* a-HfO2/a-SiO2 stack, Si atom (bonded to 3 O at 1.59 to 1.61 Å and 1 F at 1.63 Å; bonded to the added F; 1.3 Å into the amorphous SiO2 from the interface) at an O vacancy with added 2 F (charge 0; 0.5 Å into the amorphous HfO2 from the interface) in a stack: PBEsol ΔSCF on HSE06 geometries (remark: atoms' shifts narrowly missed their lab check; one small model of the interface; includes a wider rearrangement of the stack; the frozen core made Si's shifts 12% too large in test molecules) Si 2p XPS peak shift toward higher binding energy from the average position inside the amorphous SiO2 before the defect is introduced 0.82 eV, initial-state contribution to the Si 2p core-level shift relative to the mean line position inside defect-free amorphous SiO2 0.88 eV, ΔBE(Si 2p), final-state component, w.r.t. avg. BE inside defect-free a-SiO2 -0.06 eV
* Al3Hf (space group I4/mmm), free-standing [100] NW (diameter 0.62 nm), D0₂₂ structure, 7 atoms per repeat, Al5Hf2, 300 K, current along the wire axis: PBEsol + non-self-consistent spin-orbit coupling on rescaled r2SCAN geometries (remark: not checked against measurements; run without spin, though it may be magnetic) ballistic Landauer conductance 2.60 G₀, ballistic electrical conductance divided by cross-section area 0.665 ×10¹⁵ S/m², ratio of ballistic conductance per cross-sectional area to that of the bulk 1.29, CRTA conductivity divided by the bulk value at identical τ 0.697
* monoclinic ZrO2, F_O–Cl_O complex, charge -1, spin 1/2, on the O site with 3 Zr at a mean 2.09 Å and the O site with 3 Zr at a mean 2.09 Å, about C1 symmetry, nucleus: Zr with 6 O at 2.09 to 2.37 Å and 1 Cl at 2.49 Å, with the most spin: hybrid DFT (HSE06) (remark: not checked against measurements; this charge is never the stable one) ⁹¹Zr quadrupole coupling constant CQ -19.2 MHz, asymmetry parameter η 0.28
* 4H-SiC, H_i–As_Si complex, hexagonal Si site, spin moment 0 μB in charge state +2 and 1 μB in charge state +1, metastable in charge state +1: HSE06 + one-dimensional multiphonon theory (remark: one charge is never the lowest (negative U); the pair isn't bound at some charges; one vibration describes it poorly; such values missed their lab check badly, and real capture can be far faster) direct non-radiative multiphonon capture cross-section for holes at 300 K, defect initially in charge state +1 2.5e-18 cm², direct non-radiative multiphonon capture cross-section for holes at 150 K, defect initially in charge state +1 3.6e-19 cm², direct non-radiative multiphonon capture cross-section for holes at 450 K, defect initially in charge state +1 7.2e-18 cm², nonradiative hole capture coefficient at 300 K, direct multiphonon emission, for a centre initially in charge state +1 2.3e-11 cm³/s, Ea(σp) near 300 K, q = +1 before capture 0.07 eV
* amorphous Ga-Zn mixed oxide with a molar Ga-to-Zn ratio of 1:5, O atom (neighbours Zn at 1.88 Å (which has 4 O), Zn at 1.95 Å (4 O), Zn at 1.99 Å (4 O), Zn at 2.02 Å (4 O); 2.68 Å from the defect) at an O vacancy with one H 2.3 Å away (charge -1; as H on metal; the missing O was bonded to 2 Ga and 1 Zn; the metals nearest to the vacant site are Ga at 1.6 Å, Ga at 1.8 Å, Zn at 2.5 Å, Zn at 2.9 Å and Zn at 3.3 Å): DFT (r2SCAN) (remark: such values missed their lab check; a learned potential made the glass; metals trap two of the electrons, and in HSE06 such forms are almost never as stable as charge +1) ¹⁷O NMR quadrupolar coupling parameter C_Q 2.34 MHz, electric field gradient asymmetry parameter 0.52
* CoCl2(10-14) with one added CoCl2 unit, ligand transfer Cl* + H(Me2amd) → Me2amd* + HCl (Me2amd = N,N'-dimethylacetamidinate), which hands Me2amd to the added Co atom (originally bonded to 4 Cl), 1.49 nm^2 surface supercell: transition-state theory on r2SCAN+rVV10 (remark: this method missed its lab check on barriers; the products lie above the transition state) log10 of the unimolecular rate constant in s⁻¹ at 150 °C, adsorbed state to transition state -3.9, log10 of the unimolecular rate constant in s⁻¹ at 250 °C, adsorbed state to transition state -0.4, log10 of the unimolecular rate constant in s⁻¹ at 350 °C, adsorbed state to transition state 2.0
* MgZnSe2 (space group P-4m2), Ta_i, alloy with ordered site occupancies: r2SCAN+rVV10 r_min(Ta–Se), charge state q = +4 2.48 Å, r_min(Ta–Se), charge state q = +3 2.65 Å, r_min(Ta–Zn), charge state q = +2 2.74 Å, r_min(Ta–Zn), charge state q = +1 2.52 Å, r_min(Ta–Se), charge state q = 0 2.47 Å
* Ruddlesden-Popper Sr5Ti4O13 with 1 La for Sr and 1 Sc for Ti in 2 formula units, lowest arrangement found, stress-free, space group P1, the ideal Ruddlesden-Popper cell's axes a ≤ b: DFT (LDA) (remark: the same calculation in PBEsol on the r2SCAN+rVV10 structure missed its lab check) ion-clamped dielectric constant in the a direction 5.66, electronic dielectric constant ε∞ along b 5.66, high-frequency dielectric constant along c 5.49
* TiSi2O6 with an amorphous structure, reaction Si-O + NH3 → Si-NH2 + H-O of one molecule with one Si-O bond, at one 1.61 Å bond picked for a low product, with the attacked Si bonded to 4 O, and the leaving O to 1 Si and 1 Ti at an angle of 159° to the bond, in the product: r2SCAN+rVV10 (remark: a learned potential made the glass; other bonds change too) net Bader charge of the silicon atom under attack 3.22 e, Bader charge of the leaving oxygen -1.25 e, QTAIM charge of the molecule's N atom -1.61 e, net atomic charge of the transferred H from Bader analysis 0.65 e
* H2 on the COD-covered Ru(0001) surface (1.9 COD nm⁻²), 1.59 nm² cell, cod: 1,5-cyclooctadiene: rev-vdW-DF2 (remark: this method missed its lab check on clean surfaces; an adsorbed state may be short-lived; only a state on top of the layer, and a chemisorbed one may have been missed) E_ads (negative if bound) -0.04 eV
* Ag at the coincidence interface of Rh(111) with β-Si3N4(0001), one solute atom per 1.56 nm², matched at 25:3 surface cells, rotated by 30°, Si3N4 strained by 2% and 2%: RPBE (remark: the same calculation in r2SCAN missed its lab check; an idealized interface, with no sites tried inside the Si3N4; the fracture surfaces are metastable; includes a transfer of charge that parted faces wouldn't have) Δ(2γ_int) per solute atom in the Rice-Wang model, solute on the Si3N4 fracture surface (negative = embrittling) 0.52 eV
* single Ru atom adsorbed on Cu(110) at a biaxial strain of −1.5%: transition-state theory on RPBE with r2SCAN+rVV10's prefactor (remark: not checked against measurements; the prefactor is assumed, and may be tenfold off) Γex per path for adatom exchange with a surface atom at 25 °C 3.4e+08 s⁻¹, Γex per path for adatom exchange with a surface atom at 100 °C 2.4e+09 s⁻¹, Γex per path for adatom exchange with a surface atom at 250 °C 2.1e+10 s⁻¹, Γex per path for adatom exchange with a surface atom at 400 °C 7.1e+10 s⁻¹
* O_i defect in amorphous In-Ga-Zn oxide, cation ratio In:Ga:Zn = 4:1:1, at a site where it rests at charge 0 as a peroxide ion, with O bonded to Zn at 2.08 Å, In at 2.16 Å, and O bonded to In at 2.18 Å, In at 2.31 Å, Zn at 2.36 Å: hybrid DFT (HSE06) (remark: a learned potential made the glass; not checked against measurements, and a related check on crystals missed; the RPA puts such levels lower in energy; one site in one model) transition level (0/2−) below Ec 0.56 eV
* bixbyite In2O3 (space group Ia-3), interstitial Ni (Ni_i) diffusion, path: the lowest for long-range travel, charge +2: DFT (r2SCAN) (remark: the supercell may bias an open shell's anisotropy; not checked against measurements) minimum ∂Em/∂ε_biax over orientations, (001) plane, tensile strain positive -116 meV/%, highest slope of migration energy vs. tensile biaxial strain in the (001) plane among hop orientations -27 meV/%, minimum strain derivative of the migration barrier over orientations, uniaxial stress along [110] (tensile strain positive) -69 meV/%, upper limit over orientations of the slope of hopping barrier versus tensile strain, uniaxial loading along [110] 35 meV/%
* gas-phase reaction Sc(OMe)3 → ScH(OMe)2 + HCHO: transition-state theory on ωB97M-V//PBE0-D3(BJ) (remark: not checked against measurements; the saddle lies below the separated products) log10 of the high-pressure-limit rate constant in s⁻¹ at 200 °C -10.6, log10 of the high-pressure-limit rate constant in s⁻¹ at 300 °C -5.5, log10 of the high-pressure-limit rate constant in s⁻¹ at 400 °C -1.9
* amorphous Ga-Zn mixed oxide with a molar Ga-to-Zn ratio of 2:1, Ga atom (bonded to 4 O; 2.45 Å from the defect) at interstitial H (charge -1; as a hydroxyl; nearest metals Ga at 2.4 Å, Zn at 2.6 Å, Zn at 2.7 Å, Zn at 3.1 Å and Ga at 3.2 Å): DFT (r2SCAN) (remark: such values missed their lab check; a learned potential made the glass; metals trap two of the electrons; the sign means little, as η is near 1) gallium-71 quadrupolar coupling C_Q 16.7 MHz, electric field gradient asymmetry parameter 0.96